rock-salt YSb (Fm3̄m, No. 225), (1 1 0) surface, film 10.8 angstroms in thickness | DFT (r2SCAN) | average DOS within approximately ±0.2 eV of the Fermi level: 0.286 states/eV per atom
löllingite (FeAs₂), Sn at the As position, 1-in-16 replacement | DFT-PBEsol | cell length a: 5.316 Å | cell length b: 5.953 Å | unit-cell edge length c: 2.863 Å | ⟨d⟩ from the doped site to its 4 NNs: 2.537 Å | volumetric strain based on volume per atom: 2.115 %
Ta₃Ru₅B₂ (P4/mbm, No. 127), Ti at the Ta position (8-fold site), 1-in-12 replacement | DFT (r2SCAN) | ΔE_sub: -0.96 eV
Y₂Ni₂Ge, (100)-oriented slab, film thickness ~8 Å, plane indexed on the ordered lattice, Co replacing the outermost Ni atoms | DFT-PBEsol | work function Φ: 3.59 eV
Si₂GeO₆ (C222, No. 21) | SevenNet-l3i5+D3(BJ) (machine-learned potential) | V/N: 14.7 Å3/atom
InSb (Cmcm), Zn substituting for In (next to 6 Sb), 1 in 12 | WC | average DOS within approximately ±0.4 eV of the Fermi level: 0.400 states/eV per atom
K5Te3 (I4/m), neutral K vacancy (6-fold site), 32-atom cell, K-rich | DFT-PBE | defect formation energy: 1.60 eV
gamma-TiCu (P4/nmm, No. 129), (1 0 0) surface, film 7.7 angstroms in thickness | DFT-PBEsol | average nearest-neighbor distance: 2.540 Å | extent of the slab's atomic coordinates along the surface normal: 6.046 Å | minimum nearest-neighbour distance: 2.485 Å
Ta₃Pb (Pm3̄n, No. 223), Nb at the Ta position, 8.33% Nb doping | DFT-PBEsol (remark: doubtful) | average DOS within approximately ±0.4 eV of the Fermi level: 0.896 states/eV per atom
ZrCo₆Ge₆ (P6/mmm, No. 191), (101̄1) surface, film 7.6 angstroms in thickness | DFT-PBE | work function Φ: 4.78 eV
PtPdNi2SiGe3 (Pm) | DFT-PBEsol | formation energy: -0.48 eV atom⁻¹
low quartz (SiO₂), (0001) surface, film 7.3 angstroms in thickness | rSCAN | CBM depth below vacuum: 4.73 eV [measured: SiO2 (amorphous): electron affinity 0.9 eV (300 K, approximate)]